First-principles data

Within r²SCAN, PbSn₄S₅ [R3̄m] is found to have a ΔEf of -0.47 eV per atom. MgCuPtAl [F-43m] was studied in r2SCAN+SOC (remark: doubtful: it includes the strain energy of another functional's geometry), where its ΔEf equals -0.64 eV per atom. Within LDA, WMoRh2 [Cmmm] is found to have a ΔEf of -0.20 eV per atom. SrCaNI [R3̄m] was studied in revTPSS, where its ΔEf equals -1.24 eV per atom. BaAg₂HfSe₂S₂ [C2] was studied in rev-vdW-DF2, where its ΔEf equals -1.13 eV per atom. In4N3P [Pm] was studied in HSE06, where its ΔEf equals 0.10 eV per atom. GdLuCo2Si2 [Imma] was studied in r²SCAN, where its ΔEf equals -0.69 eV per atom. TiMoCSi [Pmm2] was studied in r2SCAN+SOC (remark: doubtful: it includes the strain energy of another functional's geometry), where its ΔEf equals -0.22 eV per atom. SnGeSi6 [Amm2] was studied in LDA (remark: doubtful: it includes the strain energy of another functional's geometry), where its ΔEf equals 0.08 eV per atom. V₄ZnCuC₂ [P6̄m2] was studied in r²SCAN, where its ΔEf equals -0.37 eV per atom. ScGaAl₂N₄ [Cmmm] was studied in r²SCAN, where its ΔEf equals -1.25 eV per atom. In3Ga2AlN6 [P3m1] was studied in PBEsol, where its ΔEf equals -0.35 eV per atom. Within MACE-MPA-0 (machine-learned potential), BaPdSn [P6₃/mmc] is found to have a ΔEf of -0.66 eV per atom. Within r²SCAN, BaMgF₄ (barium magnesium tetrafluoride) [Cmc2₁] is found to have a ΔEf of -4.02 eV per atom. Within r2SCAN+SOC, VMo₃N₄ [P3̄m1] is found to have a ΔEf of -0.69 eV per atom. Within MACE-MPA-0 (machine-learned potential), SnPb₃Se₂Te₂ [Fmm2] is found to have a ΔEf of -0.44 eV per atom.